We ran HSE06 on Au4Cu3 (I4/mmm, tetragonal) and found that its density of states within about 0.4 eV of the Fermi level is 0.237 states/eV per atom.

We ran PBEsol on Co3Cu5 (R-3m) and found that its formation energy is 0.11 eV per atom.

We ran WC on a (100)-oriented surface of InGa2P3 (C2, monoclinic) (17.7 Å thick layer) (remark: doubtful: it includes the strain energy of another functional's geometry) and found that its surface energy is 0.83 J/m².

When a (101)-oriented surface of AuGaSe2 (P42/m, tetragonal) (17.6 Å thick layer) is calculated with SevenNet-0 (machine-learned potential), the surface energy is 0.13 J/m².

When Ni3Pd3AgBi (Amm2, orthorhombic) is calculated with SOGGA, the density of states within about 0.4 eV of the Fermi level is 1.135 states/eV per atom, the spin polarisation near the Fermi level is -20.94 %, the largest spin moment on one atom is 0.252 μB and the energy of mixing from Pd6AgBi and Ni6AgBi in the P4/mmm structure is 31.38 meV/atom.

When Au2Cu2Sn (P4/mbm, tetragonal) is calculated with HSEsol, the density of states within about 0.4 eV of the Fermi level is 0.226 states/eV per atom.

We ran r2SCAN on Ca-site Zr (ZrCa) in CaYAuSn (F-43m, cubic) (doped with 25% zirconium) and found that its density of states within about 0.4 eV of the Fermi level is 0.550 states/eV per atom.

We ran r2SCAN on a (10-10)-oriented surface of La3Rh2CuIn3 (P-62m, hexagonal) (19.5 Å thick layer) and found that its work function is 2.63 eV.